DFT results

3C-SiC [F-43m], Y on Si's site, charge -1, no free-carrier scattering; HSE06 (partly with r2SCAN force constants) + T-matrix and Boltzmann transport (remark: the same calculation in r2SCAN missed its lab check on dopants that give free carriers; the defect's scattering is probably a little low; may not be converged in the phonon mesh; rough, as it's largely extrapolated to long waves; from a small supercell, whose images affect the defect strongly); lattice thermal conductivity at 300 K (1e21 defects/cm³): 68.0 W/(m K)
zinc-blende AlAs [F-43m], F on As's site, neutral, F relaxed off the site, like an interstitial beside a vacancy, 1e20 defects/cm³; HSE06 (partly with r2SCAN force constants) + T-matrix and Boltzmann transport (remark: the same calculation in r2SCAN missed its lab check); lattice thermal conductivity at 300 K (free paths limited by boundaries to 20 nm): 6.26 W/(m K); lattice thermal conductivity at 300 K (free paths limited by boundaries to 100 nm): 11.7 W/(m K); lattice thermal conductivity at 300 K (free paths limited by boundaries to 1000 nm): 19.6 W/(m K)
ZnInGaO$_4$ [R3m], Nb$_{Ga}$, ordered model, charge +2, no free-carrier scattering, 1e20 defects/cm³, averaged over directions; HSE06 (partly with r2SCAN force constants) + T-matrix and Boltzmann transport (remark: the same calculation in r2SCAN missed its lab check on dopants that give free carriers; the defect's scattering is probably a little low; the real, disordered material conducts heat much less well); lattice thermal conductivity at 300 K (with only the defect's force-constant change): 23.0 W/(m K)
wurtzite AlN [P63mc], Ge on Al's site, charge +1, no free-carrier scattering, averaged over directions; r2SCAN + T-matrix and Boltzmann transport (remark: this method missed its lab check on dopants that give free carriers; the defect's scattering is probably a little low); lattice thermal conductivity at 300 K (1e17 defects/cm³): 344 W/(m K); lattice thermal conductivity at 300 K (1e18 defects/cm³): 340 W/(m K); lattice thermal conductivity at 300 K (1e19 defects/cm³): 306 W/(m K); lattice thermal conductivity at 300 K (1e20 defects/cm³): 190 W/(m K); lattice thermal conductivity at 300 K (1e21 defects/cm³): 71.0 W/(m K)
cubic diamond (C), N$_{i}$, charge -1, no free-carrier scattering, 1e20 defects/cm³; PBEsol (partly with r2SCAN force constants) + T-matrix and Boltzmann transport (remark: the same calculation in r2SCAN missed its lab check on dopants that give free carriers; from a small supercell, whose images affect the defect strongly); lattice thermal conductivity at 300 K (with only the defect's force-constant change, as if it had no mass): 1050 W/(m K)
alpha-Al$_2$O$_3$ [R$\bar{3}$c], K$_{Al}$, charge -2, K relaxed off the site, no free-carrier scattering, averaged over directions; PBEsol (partly with r2SCAN force constants) + T-matrix and Boltzmann transport (remark: the same calculation in r2SCAN missed its lab check on dopants that give free carriers; the defect's scattering is probably a little low); lattice thermal conductivity at 300 K (1e17 defects/cm³): 36.4 W/(m K); lattice thermal conductivity at 300 K (1e18 defects/cm³): 36.3 W/(m K); lattice thermal conductivity at 300 K (1e19 defects/cm³): 34.9 W/(m K); lattice thermal conductivity at 300 K (1e20 defects/cm³): 27.5 W/(m K); lattice thermal conductivity at 300 K (1e21 defects/cm³): 14.4 W/(m K)
alpha-Ga$_2$O$_3$, Sn$_{Ga}$, charge +1, no free-carrier scattering, 1e20 defects/cm³, averaged over directions; HSE06 (partly with r2SCAN force constants) + T-matrix and Boltzmann transport (remark: the same calculation in r2SCAN missed its lab check on dopants that give free carriers; the defect's scattering is probably a little low); lattice thermal conductivity at 300 K (with only the defect's force-constant change): 14.3 W/(m K)